Computed values

La2TaNbO8 (space group P2), +1.5% shear strain between [100] and [010] | evGW0@PBEsol | calculated smallest valence-to-conduction band gap at the same k-point 6.054 eV
CaCoS2O8 (space group C2/m), +1% uniaxial strain along [100] | r²SCANh | net spin moment 0.25 Bohr magnetons per atom
AgCu7O4 (space group C2/m) | rSCAN | calculated smallest valence-to-conduction band gap at the same k-point 0.677 eV
Mn6C2O (space group P42/mnm) | r²SCAN | near-Fermi-level density of states (DOS, window half-width ≈ 0.4 eV) 0.462 states/eV per atom | spin polarisation near the Fermi level -7.75 % | maximum local spin moment 2.980 Bohr magnetons
FePd2Zr (space group I4/mmm) | HSEsol | calculated energy gap 0.00 eV
Co5Pd4 (space group I4/mmm) | PET-OMat-S (machine-learned potential) | average volume per atom 13.0 Å^3/atom
AuAlS2 (space group P42/m) | PET-OMat-S (machine-learned potential) (remark: without LO-TO splitting) | highest phonon wavenumber at q = 0 (without LO–TO splitting) 490 cm^-1
B4PuRu (space group Cmmm), +1% uniaxial strain parallel to [010] | GGA-PBEsol (remark: not the ground state) | average volume per atom 10.0 Å^3/atom
N4Na2TiW (space group I-4) | r²SCAN | density 4.700 g/cc | average distance from each atom to its closest neighbor 2.019 Å | cell length a 5.254 Å | unit cell dimension c 8.542 Å | mean Na-site bond distance (CN = 4) 2.470 Å
NW3 (space group P6322), under an applied pressure of 3 GPa | GGA-PBEsol | average volume per atom 13.0 Å^3/atom
C8H6F3NO (space group P-1), under an applied pressure of 1.5 GPa | GW (G₀W₀@HSE06) | calculated energy gap 6.11 eV
YFeI (space group P-3m1) | LDA+SOC | net spin moment 0.32 Bohr magnetons per atom
HfTi4W5 (space group P4/mmm) | GGA-PBEsol | average volume per atom 16.0 Å^3/atom
Ag2Au4Y (space group I4/mmm) | GGA-PBEsol | average volume per atom 18.9 Å^3/atom
HfSn3O8 (space group C222) | GGA-PBEsol (remark: doubtful) | hole conductivity effective mass (directional harmonic mean) 3.059 m_e
AsSb2Te (space group C2/m) | r²SCAN | formation energy from the elements 0.10 eV atom⁻¹
Co2Ni3Pt3Al4 (space group Pm), at 10 GPa | r²SCAN | near-Fermi-level density of states (DOS, window half-width ≈ 0.4 eV) 0.575 states/eV per atom | spin polarisation near the Fermi level -29.32 % | maximum local spin moment 1.711 Bohr magnetons
MnSTe (space group P-6m2) | r²SCAN+rVV10 (remark: not the ground state) | density 5.343 g/cc | average distance from each atom to its closest neighbor 2.568 Å | cell length a 3.566 Å | unit cell dimension c 12.11 Å | mean Mn-site bond distance (CN = 6) 2.568 Å
Pb4S2SnTe3 (space group I4mm), (001) biaxial strain, ε = +0.8% | PET-OMAD-S (machine-learned potential) | E(ε) − E(0) 1.463 meV/atom | avg. in-plane stress (+ = tension) 0.951 GPa
Co3FePd3 (space group Imm2) | r²SCAN (remark: doubtful: it relaxed to a cell whose proportions differ from the given one's by over 8%) | average volume per atom 13.1 Å^3/atom
La6InPb2 (space group P-62m) | PET-OMat-S (machine-learned potential) | average volume per atom 34.7 Å^3/atom
HfSe4Sr2 (space group P21/m), lattice fixed to that of Ba2HfSe4 | HSE | calculated energy gap 3.13 eV
Co4RhTi3 (space group R-3m) | GGA-PBEsol | wavenumber of the lowest-lying optical phonon at the Brillouin zone centre (negative if imaginary) 121.4 cm^-1
ordered Ba1.5Sr0.5PbO4 (space group Amm2), lattice fixed to that of Ba3SrSn2O8 | GGA-PBEsol | calculated energy gap 1.50 eV